Calculated properties

Compound; Space group; Functional; ΔHf [eV atom⁻¹]
Ti2InO; P63/mmc; MACE-MPA-0 (machine-learned potential); -1.37